Crystal & Symmetry & System & Method & Remark & Substitution energy [eV] \\
\hline
ZnSnAsSb & I2₁2₁2₁, #24 & Al on the Sn site, 1 out of 8 & r2SCAN+D3(BJ) & - & -0.33 \\
Cd₅S₃Se₂ & Cm, #8 & Te on the S site (site 1 of 2), 1 out of 9 & MS-B86bl & doubtful: it includes the strain energy of another functional's geometry & 0.38 \\
In8GaSn6 & R-3 & Si substituting for In (13-fold site), 1 in 16 & r2SCAN meta-GGA & doubtful: it includes the strain energy of another functional's geometry & 1.00 \\
MgHg₆Te₇ & Cm, #8 & As on the Te site (site 7 of 7), 1 out of 21 & r2SCAN meta-GGA & - & 1.02 \\
γ-CaSO₄ & P6₄22, #181 & Mg on the Ca site, 1 out of 6 & HSE06 hybrid DFT & doubtful: it includes the strain energy of another functional's geometry & 2.37 \\
YRh₂GaSi & P4/nmm, #129 & Zr on the Y site, 1 out of 8 & rev-vdW-DF2 & doubtful: it includes the strain energy of another functional's geometry & 0.76 \\
SnGe₄Si₇ & Cm, #8 & In on the Ge site (site 3 of 4), 1 out of 12 & DFT (PBEsol) & doubtful & 0.85 \\
Ti₃Pt₂Zn & Pmma, #51 & Mg on the Ti site (next to 6 Pt, 4 Ti and 2 Zn), 1 out of 12 & r2SCAN+rVV10 & doubtful: it includes the strain energy of another functional's geometry & 0.74 \\